Computed values

| Crystal | Space group | System | Functional | Remark | Result |
|---|---|---|---|---|---|
| monoclinic Sr5P8 | C2/m | C-on-P substitution, Wyck. 4i, x/a = 0.29, y/b = 0, z/c = 0.74 | HSE | - | transition level above valence band (+2/+1) 0.03 eV; transition level below conduction band (+2/+1) 1.84 eV; transition level above valence band (+1/0) 0.33 eV; transition level below conduction band (+1/0) 1.54 eV; transition level above valence band (0/-1) 0.70 eV; transition level below conduction band (0/-1) 1.17 eV |
| orthorhombic Ge2ON2 | Cmc21 | Er-on-Ge substitution | r²SCAN with HSE06 band edges | further charges may be stable; 4f levels left out | transition level above valence band (0/-1) 1.43 eV; transition level below conduction band (0/-1) 3.00 eV |
| Rb2PdF6 | Fm-3m | interstitial Li | r²SCAN with HSE06 band edges | further charges may be stable; Its formation energy is below zero at every Fermi level, so either the crystal takes up this defect in bulk, or a competing phase that would limit it isn't listed | unpaired electrons (charge +1) 0.00; unpaired electrons (charge 0) 1 |
| monoclinic HfO2 | P21/c | Mg on Hf's site next to interstitial F | HSE | Mg_Hf–F_i can rearrange into a lower defect; F_i can rearrange into a lower defect | binding energy (positive if they attract) (Fermi level at mid-gap) -0.06 eV; binding energy (positive if they attract) (Fermi level at the conduction band's bottom) -0.06 eV |
| Cs3Pr2PmS6 | C2/m | Cs vacancy, site 4g at 0 0.33 0 | r²SCAN+rVV10 with HSE06 band edges | further charges may be stable; 4f levels left out | transition level above valence band (0/-1) 0.41 eV; transition level below conduction band (0/-1) 2.59 eV |
| orthorhombic AlHg2CuTe4(100) surface | Pmn21 | terminated by CuAlTe2 over Hg2Te2, from the bulk band edges | HSE | - | electron affinity 4.16 eV |
| monoclinic Al4GeO8(001) surface | C2/m | terminated by O over Al | r²SCAN | - | surface energy 1.74 J/m² |
| orthorhombic Cr4Sc2Si5 | Ibam | neutral Si vacancy defect, 8j site at (0.08, 0.56, 0), Si-rich conditions | r²SCAN | - | unrelaxed formation energy 2.18 eV; change of net moment 0.6 μB |
| tetragonal Ga2ZnGeN4 | I-42m | N vacancy defect | r²SCAN with HSE06 band edges | - | transition level above valence band (0/-1) 2.96 eV; transition level below conduction band (0/-1) 0.03 eV |
| monoclinic Sn2BaO3(110) surface | C2/c | terminated by O over 2 Sn, O and Ba2O2 | r²SCAN | - | outer atoms move out from slab middle (O) -0.58 Å |
| Cu3Au-type Cu3Pd(110) surface | - | terminated by a half-occupied layer of Cu over PdCu | r²SCAN | - | tensile surface stress averaged over directions 1.6 N/m |
| orthorhombic Sn7Ti3O20 | Cmmm | Al-on-Ti substitution, Wyckoff position 2a (0, 0, 0) | r²SCAN with HSE06 band edges | further charges may be stable | emission width at 300 K (electron capture at charge 0) 0.66 eV |
| orthorhombic Cu6BaGe2S8 | Pbcm | H in an interstitial position | HSE | - | transition level above valence band (+1/-1) 1.18 eV; transition level below conduction band (+1/-1) 0.91 eV |
| ScRhGe | Pnma | (100) surface, ending in Sc over Rh | r²SCAN | - | work function 2.88 eV |
| Li2W2O7 | P-1 | Fe on Li's site, site 2i at 0.14 0.5 0.77 | r²SCAN with HSE06 band edges | further charges may be stable | unpaired electrons (charge +3) 4; unpaired electrons (charge +2) 5; unpaired electrons (charge +1) 4; unpaired electrons (charge 0) 3 |
| tetragonal SnZn2Se4 | I-4 | - | r²SCAN+rVV10 with HSE06 band edges | - | p type limit above valence band 0.38 eV; n type limit below conduction band -0.01 eV |
| diamond (carbon) | - | substitutional O atom complexed with a substitutional P atom | HSE | shallow levels aren't counted | highest stable charge 2 e; lowest stable charge -1 e |
| Hf0.952Mo0.048S2 | P-3m1 | random alloy | HSE | - | theoretical band gap 1.07 eV |
| cubic ordered GaSb0.25As0.75(100) surface | P-43m | terminated by a half-occupied layer of SbAs over 2 Ga | r²SCAN+rVV10 | - | surface energy 0.99 J/m² |
| diamond cubic Si | Fd-3m | P on Si's site next to interstitial Si | HSE | P_Si–Si_i(0) has rearranged away from the named sites | binding energy (positive if they attract) (Fermi level at mid-gap) 0.59 eV; binding energy (positive if they attract) (between neutral defects) 1.33 eV |
| orthorhombic V2NbB4(001) surface | Immm | terminated by V over B | r²SCAN | - | work function 3.78 eV |
| hexagonal BaZnCO3F2 | P63/m | - | r²SCAN | - | nearest neighbours (C–O) 1.28 Å; nearest neighbours (Zn–F) 2.01 Å; nearest neighbours (Ba–F) 2.84 Å |
| Mg3GeN | Pm-3m | (110) surface, ending in half a plane of Mg over MgGeN | r²SCAN | - | surface energy 1.20 J/m² |
| monoclinic As2S3O12(001) surface | P21/c | terminated by O over 2 O, from the bulk band edges | r²SCAN+rVV10 | - | electron affinity 3.73 eV |